Formula; Symmetry; Case; Theory; Remark; Result
cyclo[CH2CH2CH2CHCH] adsorbed on Sc/Si-terminated ScSi(010) (axes c < a < b); -; -; r²SCAN+rVV10//rev-vdW-DF2; "the same calculation in rev-vdW-DF2 missed its lab check on binding energies; the program warned about an electronic state"; "free energy of adsorption with harmonic vibrational contributions at 200 °C and 10 Pa 0.31 eV; free energy of adsorption with harmonic vibrational contributions at 300 °C and 10 Pa 0.57 eV; free energy of adsorption with harmonic vibrational contributions at 400 °C and 10 Pa 0.83 eV"
H2O adsorbed on Rh(211); -; -; rev-vdW-DF2; -; "change in zero-point energy upon adsorption 0.07 eV; adsorbate net charge from Bader charge analysis 0.05 e; Δφ on adsorption at 1.07 nm² per adsorbate -0.15 eV; maximum harmonic vibrational wavenumber of the adsorbate 3570 1/cm"
atomic oxygen adsorbed as a layer on Al-terminated Al3Ti(110); -; cell cross-section 1.4 nm^2; rev-vdW-DF2; "the surface itself rearranges; lies above a mixture of thinner and denser layers in rev-vdW-DF2; may be far too high, as forms that rebuild the surface were set aside"; "φ (coverage 12.9 nm⁻²) 5.20 eV; φ (coverage 15.0 nm⁻²) 5.50 eV; φ (coverage 17.1 nm⁻²) 5.60 eV"
2H-WS2; -; substitutional Bi impurity at the W site (Bi_{W}); DD-RSH-CAM; "not converged with the cell's size; a lower state may be missing; this method missed its lab check on levels"; "no-phonon line energy for electron trapping by the defect in charge state 0 1.28 eV; Franck–Condon shift for electron capture at charge 0 0.02 eV; emission peak energy for radiative electron capture in charge state 0 1.26 eV; spectral width of the emission at room temperature (e⁻ capture, initial q = 0) 0.08 eV"
α-cristobalite SiO2(101) with 4.9 Cl per nm²; -; HfCl4 adsorbed, 1.63 nm² cell; HSE06-D3(BJ)//r²SCAN+rVV10; not checked against measurements; non-dissociative adsorption energy (negative if bound) -0.50 eV
the gas-phase ion-pair formation e⁻ + GeMe2I2 → GeMeI2⁻ + CH3⁺ + e⁻; -; -; r²SCAN-D4//ωB97X-D3(BJ); not checked against measurements; thermochemical threshold at 0 K 10.09 eV
monoclinic Ga2O3; -; C-H pair (C_{O}–H_{i}), charge +1, at a 3-fold site of O, C1 symmetry, atom: the defect's H, with 1 O as neighbours; r2SCAN meta-GGA; -; "Einstein wavenumber ν̃_E in the stiffest direction with the remaining atoms held fixed 2252 1/cm; Einstein wavenumber along the intermediate principal axis (all other atoms fixed) 1341 1/cm; ν̃_E (softest axis, all other atoms fixed) 1298 1/cm"
reaction TaO2H(g) → TaO2(g) + H(g); -; -; r²SCAN-D4//ωB97X-D3(BJ); not checked against measurements; bond dissociation energy at 0 K 2.94 eV
gaseous RuCpMe(CO); -; name: carbonyl(cyclopentadienyl)(methyl)ruthenium; binary-encounter-Bethe (BEB) theory on Hartree-Fock orbitals with an ωB97M-V threshold; "not checked against measurements; Hartree-Fock's electronic state may differ from DFT's"; "maximum total electron-impact ionization cross section 21.5 Å²; peak position of the electron-impact ionization cross section 78 eV"
pristine (0001) facet of α-phase Al2O3; -; C atom (bonded to H and 2 O) of intact adsorbed HCOOH, surface concentration Γ = 0.73 nm⁻²; r²SCAN+rVV10; at best metastable, as a reacted form is lower; "internuclear distance of the carbon-hydrogen bond 1.09 Å; minimum C–O bond length 1.23 Å; length of the longest carbon–oxygen bond 1.31 Å; perpendicular height above the outermost heavy atom of the adsorbate-free substrate 2.5 Å"
*MoO2Br2 → *MoO2Br + *Br on CH3*-precovered Mo(110), 7.1 CH3* nm⁻²; -; cell cross-section 1.12 nm^2; RPBE//rev-vdW-DF2; only an estimate, as no saddle converged; "transition-state energy relative to the adsorbed reactant 0.52 eV; TS energy vs. gas-phase reactant 0.04 eV; ETS(covered) − ETS(clean), both relative to the gas phase 3.11 eV"
Mg-doped tetragonal (P42/nmc) Hf0.5Zr0.5O2 with Mg on 3.12% of cation sites and compensating vacancies on 1.56% of O sites; -; Zr16Hf15MgO63 SQS supercell, one configuration, matched to the polar phase's (001) plane at +1% biaxial strain, own lowest-energy orientation; r²SCAN+rVV10; the tetragonal cell is distorted, and is tetragonal only on average; "mean Bader charge on Mg atoms 1.77 e; mean Bader charge on Hf atoms 2.73 e; mean Bader charge on Zr atoms 2.69 e; mean Bader charge on O atoms -1.36 e"
gas-phase dissociation i-C3F7OCH3 → (CF3)2CFOCH2 + H; -; parent molecule: heptafluoroisopropyl methyl ether; B2GP-PLYP-D3(BJ)//ωB97X-D3(BJ); not checked against measurements; bond dissociation energy at 0 K 4.16 eV
adsorbate-free NiAl(110) paired with non-crystalline SiO2 bearing 4.1 OH per square nanometre; -; "initial uptake of MoCl5 after the inhibitor aniline (100 Pa; a full layer wherever it stays), precursor supplied at 10 Pa"; transition-state theory on optB88-vdW//r²SCAN+rVV10 (no better than guessing on published processes); "r2SCAN+rVV10 missed its lab check on sticking probabilities; first steps on ideal surfaces, not a film's selectivity; one patch of a glass that a learned potential made; the slab has a lower form; this approach missed its lab check on selectivity"; "log₁₀ of the uptake-rate ratio of NiAl(110) to SiO2 at 250 °C 0.0; log₁₀ of the uptake-rate ratio of NiAl(110) to SiO2 at 400 °C 0.4; log₁₀ of the uptake-rate ratio of NiAl(110) to SiO2 at 550 °C 1.0"
NH2/NH-terminated a-Si3N4 (4.3 NH2 nm⁻², 4.3 NH nm⁻²); -; Zr atom (bonded to 4 Cl, and to 2 N of the surface) of intact adsorbed ZrCl4, surface concentration Γ = 0.86 nm⁻²; r²SCAN ΔSCF on r²SCAN+rVV10 geometries; "its lab check passed, but had no case like this; one small patch, and a learned potential made the glass; the surface is metastable, as it has a lower form; its calibration, in a metal, may not carry over; less sure, as electrons probably drifted into a level that the hole pulls down; less sure for a transition metal in a compound"; Zr 3d5/2 binding energy (referenced to the vacuum level of the adsorbate-free surface, calibrated to one measured line) 186.22 eV
one iodine atom replacing a host atom 1.9 Å beneath the (0001) face of ferromagnetic cobalt; -; -; r²SCAN+rVV10 on rescaled rev-vdW-DF2 geometries; the same calculation in rev-vdW-DF2 missed its lab check on pure metals; "ΔE_sub for μ(I) = E(HI gas) − ½ E(H2 gas) and μ(Co) = E(FM solid Co) 3.54 eV; segregation energy relative to the equivalent site 4.0 Å below the surface (negative if this site is favored) 0.27 eV"
gaseous AlMe2(vinyl); -; name: dimethyl(vinyl)aluminium; ωB97M-V without VV10//ωB97X-D3(BJ); -; total dipole moment 0.04 D
ZrCo3B2 (zirconium cobalt boride); P6/mmm; -; RPBE; "not checked against measurements; the lattice has imaginary phonons at 295 K in one or more functionals"; "resistivity–mean free path product for transport along a, constant-λ approximation 23.1 ×10⁻¹⁶ Ω m²; (ρ₀λ)_c, constant mean free path 4.80 ×10⁻¹⁶ Ω m²; product of bulk resistivity and electron mean free path, averaged over current directions, with constant mean free path 10.2 ×10⁻¹⁶ Ω m²"
gas-phase reaction Si(CH3)3(OCH3) + Si(O)(OSiH3)2 → Si(CH3)3(OSi(OCH3)(OSiH3)2); -; "second reactant: a molecular model of a silanone, which is an Si=O; surface modeled: silica"; collision theory for hard spheres 5 Å across; "not checked against measurements; no saddle was found, and the real rate may be far lower"; "log10 of the upper-bound bimolecular rate constant in cm³/(molecule·s) at 100 °C (high-pressure limit) -9.5; log10 of the upper-bound bimolecular rate constant in cm³/(molecule·s) at 200 °C (high-pressure limit) -9.5; log10 of the upper-bound bimolecular rate constant in cm³/(molecule·s) at 300 °C (high-pressure limit) -9.4; log10 of the upper-bound bimolecular rate constant in cm³/(molecule·s) at 400 °C (high-pressure limit) -9.4"
gas-phase dissociative ionization e⁻ + SnH2Me → SnH2⁺ (as loosely held pieces) + CH3 + 2 e⁻; -; -; r²SCAN-D4//ωB97X-D3(BJ); not checked against measurements; thermochemical threshold at 0 K 9.51 eV
thermal atomic layer deposition of ruthenium on Ru(0001) with Ru(C6H6)(CHD) as precursor and (CH3)3CNH2 as co-reactant; -; doses: 10 Pa for 2 s then 100 Pa for 10 s, with 5 s purges, chd: 1,3-cyclohexadiene; a mean-field microkinetic model on rev-vdW-DF2 (worse than guessing on published processes); "this model missed its lab check; the model has no sink for the precursor's carbon, so any that stays limits growth; no growth of Ru, with solid C favoured; that may be false, as this functional puts deposition too far uphill"; "net GPC (Ru, 100 °C) 0.00 atoms/nm²; net GPC (Ru, 200 °C) 0.00 atoms/nm²; net GPC (Ru, 300 °C) 0.00 atoms/nm²; net GPC (Ru, 400 °C) 0.00 atoms/nm²"
exchange reaction HF + [CrO2F2(OH)]⁻ ⇌ H2O + [CrO2F3]⁻ in aq. solution; -; -; ωB97M-V/C-PCM//B3LYP-D4 with no outer waters; not checked against measurements, and ωB97M-V/SMD's mean absolute error on binding constants is 8.1 log units; decimal logarithm of the equilibrium constant K at 25 °C 5.2
Sb-doped SiGe (F-43m, 3.7×10²⁰ cm⁻³, 1.56% of Si sites substituted); -; ordered alloy, neutral dopants in a periodic supercell, undoped r2SCAN lattice parameters, without SOC; TASK on r²SCAN geometries; not checked against measurements; "VBM shift upon doping, with host-core alignment -0.022 eV; unfolded weight at the valence band edge Ev 100 %; Sb-projected weight of the valence-band edge 1.2 %; CBM shift upon doping, with host-core alignment -0.043 eV; band-unfolding weight of the CBM state 99 %; Sb character at the bottom of the conduction band 2.8 %"
the reaction Al(CH3)ClF* → Al(CH3)F* + Cl* on Al-terminated γ-TiAl(110); -; -; RPBE//rev-vdW-DF2; -; "transition-state energy relative to the adsorbed reactant 0.26 eV; TS energy vs. gas-phase reactant -0.86 eV"
the reaction NH* → H* + N* on Si-terminated ZrSi2(021) (axes c < a < b); -; -; harmonic transition-state theory on rev-vdW-DF2; this method missed its lab check on barriers; "base-10 logarithm of the forward reaction rate constant in s⁻¹ at 200 °C -0.4; base-10 logarithm of the forward reaction rate constant in s⁻¹ at 300 °C 2.0; base-10 logarithm of the forward reaction rate constant in s⁻¹ at 400 °C 3.7; log10 of the backward rate constant in site⁻¹ s⁻¹ at 300 °C and unit coverages 1.6"
MoSi2 (molybdenum silicide); -; step running along the [001] direction on the (110) facet, C11b structure, unreconstructed, one layer high, from the vicinal (530) surface with terraces 9.0 Å wide, mean over the Si atoms with 8 neighbours within 3.13 Å; DFT (PBEsol); -; "atomic shift from the bulk-truncated position perpendicular to the vicinal plane (positive toward the vacuum) -0.03 Å; mean signed deviation of bond lengths from their bulk values -0.5 %"
yttrium aluminum garnet (Y3Al5O12); -; substitutional Er impurity at the Y site (Er_{Y}); DD-RSH-CAM; this charge state isn't settled; "nearest-neighbour Er–O distance, charge state +2 2.27 Å; magnitude of the Er displacement from its lattice site for defect charge +2 0.23 Å; nearest-neighbour Er–O distance, charge state 0 2.31 Å; magnitude of the Er displacement from its lattice site for defect charge 0 0.00 Å"
bare Si(100) in the p(2×2) buckled-dimer reconstruction; -; "surface Si atom (bonded to 3 Si, and to Ta of the adsorbate; 0.2 Å below the adsorbate-free surface's top heavy atom) beside reacted Ta(NMe2)5 (split into C6H18N3Ta (on Si) and 2 × C2H6N (on Si)), surface concentration Γ = 0.85 nm⁻²"; HSE06 ΔSCF on r²SCAN+rVV10 geometries; "its lab check passed, but had no case like this; other products may be lower"; "Si 2p3/2 binding energy (referenced to the vacuum level of the adsorbate-free surface, calibrated to one measured line) 104.37 eV; Si 2p3/2 CLS relative to the substrate component 0.08 eV"
monoclinic HfO2; P21/c; N interstitial defect (N_{i}), charge 0, spin 1/2, about C1 symmetry, nucleus: O with 3 Hf at 2.04 to 2.16 Å, 2.5 Å from the atom with the most spin; PBEsol on HSE06 geometries; -; "¹⁷O Fermi contact term -11.7 MHz; b(¹⁷O) in A∥ = a + 2b -10.8 MHz; ¹⁷O NQCC 0.55 MHz; Voronoi spin population of the atom 0.066 electrons"
SnO2 (tetragonal, P42/mnm) with 6.25% P occupancy of the Sn site (1.7×10²¹ cm⁻³); -; periodic neutral impurities, r2SCAN lattice of the undoped host, spin-orbit coupling neglected; TASK on r²SCAN geometries; not checked against measurements; "change in energy with doping of the lowest level arising from valence band edge splitting -0.358 eV; spectral weight w of the lowest-lying state split from the VB edge 9 %; doping-induced shift of the second-lowest sublevel of the split valence band edge 0.158 eV; share of the valence-band-edge spectral weight in the second-lowest split level 85 %"
indium gallium oxide (amorphous, 2 In per 1 Ga); -; "In atom (neighbours O at 2.08, 2.08, 2.14, 2.23 and 2.24 Å; nearest metal Ga at 2.93 Å; 4.87 Å from the defect) at an O vacancy (charge +1; the missing O was bonded to 4 In; nearest metals In at 2.1 Å, In at 2.2 Å, In at 2.3 Å, In at 2.7 Å and Ga at 3.6 Å)"; r2SCAN meta-GGA; "not checked against measurements; a learned potential made the glass; this method's Ga and In couplings were 30 to 70% too small in two measured radicals; the isotropic part lacks core polarization; this form is never the stable one in HSE06"; "isotropic hyperfine interaction with the indium-115 nucleus 91.2 MHz; smallest-magnitude eigenvalue of the In-115 hyperfine matrix 88.5 MHz; intermediate-magnitude principal value of the ¹¹⁵In hyperfine tensor 88.7 MHz; principal value of A(¹¹⁵In) with the largest magnitude 96.6 MHz"
a free-standing (100) film of 2 cation layers cut from rutile (P42/mnm) TiO2; -; bare; r²SCAN+rVV10; "not checked against measurements; the film left that phase as it relaxed, and what it became depends on the search"; interlayer spacing between cation layers 1 and 2 (numbered from the surface, averaged over both faces) 1.981 Å